Formula  Space group  Case  Functional  Remark  Result
GaMe3 adsorbed on bare β-Mo2N(001)  -  non-dissociative adsorption, θ = 0.69 nm⁻²  rev-vdW-DF2  the surface is metastable, as it has a lower form  shortest Ga_ads–Mo_surf bond distance 2.63 Å
free pair of neutral helium and platinum atoms  -  lowest state found, φ defined by V(r) = (Z_1Z_2e²/4πε_0r)φ(r)  scalar-relativistic r2SCAN  not checked against measurements; lacks spin-orbit coupling, which matters here  screening function at an interatomic distance of 1.2 Å 0.00262; screening function at an interatomic distance of 1.3 Å 0.00156; screening function at an interatomic distance of 1.4 Å 0.000951; screening function at an interatomic distance of 1.5 Å 0.000625; screening function at an interatomic distance of 1.6 Å 0.000481; screening function at an interatomic distance of 1.8 Å 0.000429
antipolar orthorhombic (Pbca) Hf0.5Zr0.5O2 with Al on 18.8% of the cation sites and compensating vacancies on 4.69% of the O sites  -  stress-free, one quasi-random Hf13Zr13Al6O61 cell  r2SCAN+rVV10  not checked against measurements  energy above the polar orthorhombic phase (Pca2_1) -1.6 meV per formula unit
RuH2 on Ru(0001)  -  -  r2SCAN+rVV10//rev-vdW-DF2  the same calculation in rev-vdW-DF2 missed its lab check  formation energy relative to Ru(s) and H2(g) 0.30 eV
amorphous InGaZnO_x (In/Ga/Zn molar ratio 4/2/3)  -  O atom (bonded to 4 In; 3.94 Å from the defect) at interstitial H (charge -1; as a hydroxyl; nearest metals In at 2.6 Å, In at 2.7 Å, In at 2.8 Å, In at 2.8 Å and Zn at 3.1 Å)  HSE06 on r2SCAN geometries  such values missed their lab check; a learned potential made the glass; it may ionize in a larger cell; metals trap two of the electrons, and in HSE06 such forms are almost never as stable as charge +1; includes a lasting rearrangement of the glass  ¹⁷O quadrupolar coupling constant C_Q 2.83 MHz
hexagonal SrTl2  P63/mmc  r2SCAN-relaxed structure  HSE06 hybrid DFT  -  Fermi velocity averaged over the Fermi surface 7.14 ×10⁵ m/s
bare Rh(111)  -  surface Rh atom (bonded to H and 9 Rh; level with the adsorbate-free surface's top heavy atom) beside reacted Ta(NMe2)5 (split into C8H24N4Ta (on Rh) and C2H6N (on Rh)), coverage 1.01 per nm²  PBEsol ΔSCF on r2SCAN+rVV10 geometries  its lab check passed, but had no case like this; other products may be lower  Rh 3d5/2 binding energy (referenced to the Fermi level, calibrated to one measured line) 306.85 eV; Rh 3d5/2 CLS relative to the substrate component -0.37 eV
the gas-phase dissociation SnCl2(OEt) → SnCl(OEt) + Cl  -  -  PBE0-D3(BJ)//ωB97X-D3(BJ)  not checked against measurements  bond dissociation energy at 0 K 1.89 eV
EtOH adsorbed on Si0.5Ge0.5(100)-(2×1), with one H on each dimer atom  -  coverage 0.82 per nm², intact  r2SCAN+rVV10  one random arrangement of the alloy  sum of the net atomic Bader charges over the adsorbate -0.02 e; shift in the local vacuum level above the surface upon adsorption -0.36 eV
one extra Na atom in porous carbon-doped silicon oxide (SiCOH) with two methyl groups for each three Si  -  charge state q = +1, arithmetic mean over cells  r2SCAN meta-GGA  not checked against measurements; the glass is a bond-switching model; a saddle is unconfirmed  Em for migration 10 Å away from the lowest-energy site 0.64 eV
Cu substituting for one Ni atom at a depth of 1.6 Å in Ni/Si-terminated NiSi(010)  -  b < a < c setting  BEEF-vdW on rescaled rev-vdW-DF2 geometries  the same calculation in rev-vdW-DF2 missed its lab check on pure metals  E_sub (Cu from Cu(s), Ni to FM Ni(s)) 1.21 eV; energy change on moving the impurity to this site from an equivalent site 5.0 Å below the surface -0.08 eV
amorphous Ta2O5  -  reaction Ta-O + NH3 → Ta-NH2 + H-O of one molecule with one Ta-O bond, at one 2.04 Å bond picked for a low transition state, with the attacked Ta bonded to 6 O, and the leaving O to 2 Ta at an angle of 159° to the bond  r2SCAN+rVV10  a learned potential made the glass; other bonds change too; includes a lasting rearrangement of the glass  zero-point energy correction to the pre-reaction complex energy (relative to the free gas and the empty glass) 0.17 eV